Simulation summary

| compound | space group | system | method | remark | result |
|---|---|---|---|---|---|
| pristine monoclinic ZrO2(-111) | - | surface O atom (bonded to 2 Zr, and to C of the adsorbate; level with the adsorbate-free surface's top heavy atom) beside intact adsorbed dicobalt hexacarbonyl tert-butylacetylene, adsorbate coverage of 0.75 per nm² | r2SCAN ΔSCF on r2SCAN+rVV10 geometries | its lab check passed, but had no case like this; at best metastable, as a reacted form is lower; less sure, as electrons probably drifted into a level that the hole pulls down | O 1s binding energy (referenced to the vacuum level of the adsorbate-free surface, calibrated to one measured line) 536.41 eV; oxygen 1s core-electron binding energy shift (ΔCEBE) from the same level in the substrate 1.26 eV; O 1s core-level shift from the substrate line (final-state part only) 0.55 eV |
| gaseous V(iPr)Cl3 | - | name: trichloro(isopropyl)vanadium | CCSD(T)//ωB97X-D3(BJ) | not checked against measurements; a large triples correction; this method's vertical and adiabatic electronic energies are in an impossible order, so at least one is poor | vertical ionization potential 8.34 eV |
| baddeleyite-type hafnium dioxide | - | La–Si defect pair (La_Hf–Si_Hf), charge -1, atom: O with 1 Si at 1.67 Å, 1 Hf at 2.13 Å and 1 La at 2.38 Å, 1.7 Å from the defect | PBEsol ΔSCF on r2SCAN geometries | such values missed their lab check | oxygen 1s core-electron binding energy minus its value at the same site in the defect-free lattice 0.43 eV; O 1s binding energy minus its site-averaged value in the defect-free lattice 0.19 eV |
| an As dangling bond (backed by two Ga and one As) near the interface of Al2O3 on As-terminated GaAs(001) | - | 1.2 Å into the GaAs from interface 1, the upper As-terminated (001) face of GaAs against Al2O3, total charge 0, reaction: among the atoms of As• + HCl, a step that breaks Cl-H and forms As-H | HISS + transition-state theory with a kT/h prefactor | one path at one site in one model; a more direct path may be much lower; not checked against measurements | log10 of the backward rate constant in s⁻¹, including ZPE correction, at 125 °C -12.6; log10 of the backward rate constant in s⁻¹, including ZPE correction, at 400 °C -1.9 |
| reaction Ni(acac)2* → Ni(acac)* + acac* on Al/Ni-terminated NiAl(110) precovered with 4.9 C2H5 per nm² | - | 1.64 nm² cell, acac: acetylacetonate | r2SCAN+rVV10//rev-vdW-DF2 | the same calculation in rev-vdW-DF2 missed its lab check on clean surfaces' barriers; the layer rearranges into a higher form than its reference, and a lower one may exist; getting through the layer probably has a higher barrier; DFT didn't follow the whole path; the top lies below the separated reactants or products | forward barrier Ea,fwd, referenced to the adsorbed reactant -0.14 eV; energy of the activated complex relative to the reactant in the gas phase -0.95 eV |
| one F atom on free-standing monolayer h-BN with a 21.8° tilt grain boundary of pentagons and heptagons containing B–B bonds | - | lower-side approach, landing configuration, relaxed defect asymmetric between its two faces, one called upper | RPBE-D3(0) on r2SCAN+rVV10 geometries | - | net spin magnetic moment μs 1 μB |
| theta-Al2O3 (010) slab model (space group C2/m, 12 cation layers, no substrate) | - | indexed with a = 11.8 Å, b = 2.9 Å, c = 5.6 Å, no adsorbates | r2SCAN+rVV10 | not checked against measurements | specific surface energy (mean of both faces) 2.14 J/m²; excess energy over the bulk α (corundum-type, R-3c) phase 434.0 meV per cation; vacuum-level difference ΔE_vac between the two sides (absolute value) 0.00 eV |
| Re atom inserted into amorphous W2C | - | starting positions at the largest voids, after relaxation, mean over sites | PBEsol on r2SCAN geometries | the same calculation in r2SCAN missed its lab check; a learned potential made the glass; the glass settled further at some sites; other atoms move most in some hops; single hops understate the barrier to diffusion | activation energy of the lowest-barrier elementary jump 2.36 eV |
| tungsten semicarbide | P-31m | Cl_i diffusion, highest-energy transition state of (001) in-plane migration, Cl with 6 W and 5 C neighbors | r2SCAN | - | vibrational quantum of Cl for the lower of two modes orthogonal to the reaction coordinate (rigid host) 33 meV; higher vibrational energy ħω of Cl perpendicular to the migration path (host atoms fixed) 46 meV |
| near-interface O interstitial in HfO2/Si(001) | - | 0.9 Å into the amorphous HfO2 from interface 2, the lower (001) face of Si against HfO2, bonded to 1 Hf + 1 Si at charge 0, bonded to 1 Hf + 1 Si at charge -2, Fermi level at the VBM of Si, against O2 molecules | HISS | one site in one model; its rebonding leaves an atom further out short of a bond; not checked against measurements | defect formation energy in charge state -1 -0.27 eV |
| abstraction reaction Nb(CH3)3Cl2 + NH2 → Nb(CH2)(CH3)2Cl2 + NH3 in the gas phase | - | - | transition-state theory with Eckart tunneling on ωB97M-V//ωB97X-D3(BJ) | not checked against measurements | decadic logarithm of the reaction rate constant in cm³ per molecule per second at 100 °C in the high-pressure limit -15.6; decadic logarithm of the reaction rate constant in cm³ per molecule per second at 200 °C in the high-pressure limit -15.0; decadic logarithm of the reaction rate constant in cm³ per molecule per second at 300 °C in the high-pressure limit -14.6; decadic logarithm of the reaction rate constant in cm³ per molecule per second at 400 °C in the high-pressure limit -14.3 |
| Ni(111) clean surface | - | reaction TiCl4 → TiCl3* + Cl* (dissociative adsorption), 0.83 nm² slab cell | rev-vdW-DF2//r2SCAN+rVV10 | r2SCAN+rVV10 missed its lab check on barriers | surface reaction barrier from the adsorbed reactant, E_act 0.17 eV; apparent activation energy (TS relative to the separated reactants) -1.78 eV; reverse activation barrier with an intermediate as starting state 0.29 eV; overall kinetic barrier (largest cumulative energy climb between any state and a later one) 0.25 eV |
| tungsten substituted for aluminum at the symmetrical Σ11 (113)[1-10] tilt boundary in Al3Sc with the L1_2 structure | - | A = 1.11 nm² per solute | r2SCAN | not checked against measurements | segregation energy at the most stable site, relative to a substitutional site in bulk Al3Sc (negative = favorable segregation) -0.17 eV |
| amorphous In-Zn mixed oxide with a molar In-to-Zn ratio of 1:2 | - | In atom (bonded to 5 O at 2.07 to 2.20 Å), quenched sample no. 5, free of defects | r2SCAN | such values missed their lab check, which had only other elements; a learned potential made the glass; the sign means little, as η is near 1 | ¹¹⁵In nuclear quadrupole coupling constant (C_Q) -181 MHz; quadrupolar asymmetry 0.98 |
| low quartz (silicon dioxide) | - | Mg–vacancy defect pair (Mg_Si–V_O), M_tot = 0 μ_B at q = 0, M_tot = 1 μ_B at q = -1, metastable state at q = -1 | HISS | such values missed their lab check | reorganisation energy λ for q = 0, starting at the q = -1 equilibrium geometry 3.12 eV |
| 4H-carborundum | - | Cl atom occupying a C lattice site, 4H polytype, charge +1, Cs symmetry, atom: the defect's Cl, with 4 Si as neighbours | RPBE at r2SCAN's lattice | the ground state's spin is unsure | largest wavenumber from the one-atom partial Hessian (rest of the 96-site supercell frozen, one k-point) 282 cm^-1 |
| adsorbed H atom on B-precovered Ru(0001), B precoverage 23.6 × 10¹⁴ cm⁻² | - | simulation cell of 1.02 nm² in the surface plane | r2SCAN+rVV10//rev-vdW-DF2 | the same calculation in rev-vdW-DF2 missed its lab check on clean surfaces; the layer has a lower arrangement that the search missed; the search may have missed a lower arrangement of the layer | formation energy relative to H2(g) -0.70 eV; ΔE_ads relative to the clean surface (positive = weaker adsorption) 0.02 eV |
| tetragonal (P42/nmc) phase of ZrO2 doped with Y on 12.5% of cation sites, with 3.12% of the O sites vacant for charge compensation | - | in-plane lattice fixed to the polar phase's (001) plane at -2% biaxial strain, most stable orientation of this phase, one Zr28Y4O62 special quasirandom structure | r2SCAN+rVV10 | - | average volume per cation 33.53 Å3; mean biaxial stress (tension positive) -3.4 GPa |
| the gas-phase reaction CoCp2 + SiCl(OSiH3)3 → CoCpCl + Si(OSiH3)3(cyclo[CHCHCHCHCH]) | - | second reactant: a molecular model of a chloride; surface modeled: silica | transition-state theory with Eckart tunneling on r2SCAN-D4//ωB97X-D3(BJ) | not checked against measurements; needs a change of spin, so may be far slower; another path, which needs no crossing of spins, may set the rate | base-10 logarithm of the bimolecular rate constant in cm³/(molecule·s) at 100 °C for the quartet pathway in the high-pressure limit -39.6; base-10 logarithm of the bimolecular rate constant in cm³/(molecule·s) at 200 °C for the quartet pathway in the high-pressure limit -34.7; base-10 logarithm of the bimolecular rate constant in cm³/(molecule·s) at 300 °C for the quartet pathway in the high-pressure limit -31.4; base-10 logarithm of the bimolecular rate constant in cm³/(molecule·s) at 400 °C for the quartet pathway in the high-pressure limit -29.0 |
| hexagonal gallium(III) nitride | - | Al–Fe defect pair (Al_Ga–Fe_Ga), charge 0, spin 5/2, about C1 symmetry, nucleus: Ga with 4 N at 1.94 to 1.95 Å, 3.2 Å from the atom with the most spin, mean of 2 alike | PBEsol on HSE06 geometries | the sign means little, as η is near 1 | nuclear quadrupole coupling constant (NQCC) of gallium-69 1.52 MHz |
| amorphous In-Ga mixed oxide with a molar In-to-Ga ratio of 1:2 | - | nearest metal to an H on metal at an O vacancy holding two H (charge 0) | HSE06 on r2SCAN geometries | such values missed their lab check; a learned potential made the glass; some sites include a lasting rearrangement of the glass | mean abs(C_Q) of ⁷¹Ga for 15 sites with Ga as that atom 29.7 MHz; minimum absolute ⁷¹Ga quadrupolar coupling constant C_Q among 15 sites where that atom is Ga 16.5 MHz; absolute ⁷¹Ga C_Q (highest of 15 sites where that metal is Ga) 44.0 MHz; standard deviation (1σ) of the magnitude of the ⁷¹Ga quadrupolar coupling constant C_Q over 15 sites where that atom is Ga 8.9 MHz; mean magnitude of the ⁷¹Ga quadrupole coupling constant C_Q over the 6 sites bonded to 3 O and 1 H 30.9 MHz; mean magnitude of the ⁷¹Ga quadrupole coupling constant C_Q over the 9 sites bonded to 4 O and 1 H 28.8 MHz |
| wurtzite Al0.67Sc0.33N(0001) thin-film capacitor with its top and bottom Mo(110) electrodes shorted together | - | 8 cation planes thick, ordered alloy with zigzag chains of the rarer cation, bcc Mo strained to fit the film, abrupt single-domain model, with Al in place of the metal of the electrode's first plane at its top interface, polarized toward the top interface | RPBE on r2SCAN+rVV10 geometries | not checked against measurements; an electrode reconstructed | ΔSBH_n (top interface, relative to unmodified) -0.06 eV |
| amorphous multicomponent oxide with In, Ga and Zn cations in a mole ratio of 4:1:1 | - | O atom (bonded to 2 In, 1 Ga and 1 Zn; 3.52 Å from the defect) at an O vacancy (charge 0; the missing O was bonded to 2 In, 1 Ga and 1 Zn; nearest metals Zn at 1.7 Å, Ga at 2.0 Å, In at 2.4 Å, In at 2.6 Å and Ga at 3.2 Å) | HSE06 on r2SCAN geometries | such values missed their lab check; a learned potential made the glass | ¹⁷O quadrupolar coupling constant C_Q -2.67 MHz |
| adsorbate-free hexagonal La2O3(0001) | - | band of the antisymmetric La-O stretch of O bonded to three La and Mo (mixed with the La-O stretch of O bonded to La and Mo; 2 modes per cell) at the reacting site after the step MoO2Cl2 → MoO2Cl* + Cl*, lateral cell size 1.2 nm² | r2SCAN+rVV10 | not checked against measurements; the product may have lower forms; less sure, as it couples to atoms that were held | IR band intensity per simulation cell (electric field along the surface normal) 0.1 km/mol |
| BiSbTe3 | P2/m | interstitial Al, an ordered alloy | DD-RSH-CAM | this charge state isn't settled | nearest-neighbour Al–Te distance, charge state +3 2.57 Å; nearest-neighbour Al–Te distance, charge state +1 2.64 Å |
| Mg-Ge co-doped wurtzite AlN with 12.5% Mg and 12.5% Ge on the cation sites | - | zero stress, one Al36Mg6Ge6N48 special quasirandom structure (SQS) | HSE06 on r2SCAN+rVV10 geometries | this method missed its lab check | calculated band gap (counting any defect levels) 3.71 eV |
| a-HfO2 on monolayer WS2 | - | W atom (bonded to 5 S at 2.37 to 2.40 Å; 2.4 Å from the defect's centre; 3.0 Å into the monolayer WS2 from the other interface) at an S vacancy (charge 0; 1.5 Å into the monolayer WS2 from the interface) in a stack | PBEsol ΔSCF on HSE06+D3(BJ) geometries | atoms' shifts narrowly missed their lab check; one small model of the interface | W 4f core-level shift relative to the same atom in the defect-free structure -0.08 eV; initial-state contribution to the W 4f core-level shift relative to the same atom without the defect 0.00 eV; final-state contribution to the W 4f core-level shift relative to the same atom without the defect -0.08 eV |
| a single Fe adatom at a B step (with a triangular microfacet) of Zn(0001) | - | - | r2SCAN+rVV10 | this method missed its lab check on metal adatoms; a lower site may have been missed; probably depends on the cell's size; one such structure, met by chance | adsorption energy relative to the gas-phase atom after incorporation into or restructuring of the surface -3.618 eV |
| SiH2CH3 adsorption on NiSi(111) terminated by both Ni and Si, bearing 1.9 preadsorbed ethylcyclopentadienyl ligands per nm² | - | simulation cell of 1.54 nm² in the surface plane | optB88-vdW//rev-vdW-DF2 | the same calculation in rev-vdW-DF2 missed its lab check on clean surfaces | formation energy relative to CH4(g), SiH4(g) and H2(g) -0.79 eV |
| Dy/F co-substituted rutile TiO2 (1 Ti-site Dy and 1 O-site F per 16 f.u.) | - | lowest-energy configuration found, relaxed at zero stress, space group Cm, ideal rutile axes a ≤ b, single domain, clamped, 0 K | r2SCAN+rVV10 with PBEsol's Born charges and ε∞ | this method missed its lab check; the rutile cell can't hold a distortion that may lower it; the cell is polar, so this may be a frozen ferroelectric's response; undoped rutile TiO2 comes out much too soft | large-signal permittivity along c over ±1 MV/cm 212; induced polarisation along the c axis at 1 MV/cm 18.70 μC/cm²; c-axis energy storage density (ESD) at 1 MV/cm 8.89 J/cm³ |
| amorphous multicomponent oxide with In, Ga and Zn cations in a mole ratio of 3:2:1 | - | O atom (bonded to 2 In and 1 Ga; 2.98 Å from the defect) at interstitial H (charge -1; as H on metal; nearest metals In at 1.8 Å, Ga at 2.4 Å, Ga at 2.9 Å, In at 2.9 Å and Zn at 3.0 Å) | LAK on r2SCAN geometries | such values missed their lab check; a learned potential made the glass; usually not the lowest form at this charge | ¹⁷O quadrupolar coupling constant C_Q 5.07 MHz |
| diamond-cubic Ge | Fd-3m | B on Ge's site next to interstitial F, at the measured lattice, charge 0, Cs symmetry, local vibrational mode: the 2nd highest of 4, an asymmetric Ge-B-Ge stretch | r2SCAN | - | harmonic vibrational frequency shift on substituting ¹⁰B for the defect's ¹¹B 26.1 cm^-1 |